Calculated properties

1. orthorhombic Ta$_3$W$_3$Mo$_2$ (space group Immm, No. 71), +2.4% [001] uniaxial strain, lateral dimensions fixed: HISS density of states within about 0.2 eV of the Fermi level 0.480 states/eV per atom, energy relative to the unstrained cell 12.59 meV/atom, uniaxial stress, positive in tension 9.927 GPa
2. orthorhombic Y$_2$Sc$_2$BiTe$_3$ (space group Cmmm, No. 65): DFT (LDA) density of states within about 0.2 eV of the Fermi level 0.631 states/eV per atom
3. orthorhombic V$_4$CuNi$_3$ (space group Fmm2, No. 42), (001)-plane biaxial strain: +1.5%, cell clamped out of plane: DFT (r2SCAN) density of states within about 0.2 eV of the Fermi level 1.145 states/eV per atom, energy relative to the unstrained cell 7.642 meV/atom, mean in-plane stress, positive in tension 6.822 GPa
4. Y2Pt4CdGa (space group P-3m1): DFT (LDA) density of states within about 0.2 eV of the Fermi level 0.440 states/eV per atom
5. Np2Pt2Tl (space group P4/mbm): DFT-PBEsol (remark: not the ground state) density of states within about 0.2 eV of the Fermi level 3.206 states/eV per atom, spin polarisation near the Fermi level 82.31 %, largest spin moment on one atom 3.330 μB
6. Mo6AlSi (space group P4/mmm): DFT (r2SCAN) density of states within about 0.2 eV of the Fermi level 0.746 states/eV per atom
7. hexagonal Mg$_3$RuPd$_2$Sn$_3$ (space group P-62m, No. 189): DFT-PBEsol (remark: doubtful) density of states within about 0.2 eV of the Fermi level 0.475 states/eV per atom
8. tetragonal ZrHg$_2$Sb (space group I-4m2, No. 119), -2.4% biaxial strain parallel to (001): SCAN+rVV10 density of states within about 0.2 eV of the Fermi level 0.380 states/eV per atom, mean Fermi velocity 5.587 10⁵ m/s, energy relative to the unstrained cell 14.48 meV/atom, mean in-plane stress, positive in tension -4.766 GPa
9. tetragonal HfFeBC (space group P4/nmm, No. 129), +1.5% biaxial strain parallel to (001): OFR2 (remark: not the ground state) density of states within about 0.2 eV of the Fermi level 0.288 states/eV per atom, spin polarisation near the Fermi level -40.55 %, largest spin moment on one atom 1.446 μB
10. monoclinic VNi$_2$Si (space group P2$_1$/m, No. 11), at 20 GPa: WC density of states within about 0.2 eV of the Fermi level 0.652 states/eV per atom
11. Fe4CoAl2 (space group R-3m), on the lattice of Fe4CoGa2: DFT-PBEsol density of states within about 0.2 eV of the Fermi level 0.906 states/eV per atom, spin polarisation near the Fermi level -1.14 %, largest spin moment on one atom 2.089 μB, magnetocrystalline anisotropy (positive for an easy axis) 0.084 meV/atom, magnetocrystalline anisotropy per volume (positive for an easy axis) 1.174 MJ/m³, orbital moment of the most magnetic element 0.045 μB
12. tetragonal PtAlIn (space group P4/nmm, No. 129): rev-vdW-DF2 density of states within about 0.2 eV of the Fermi level 0.383 states/eV per atom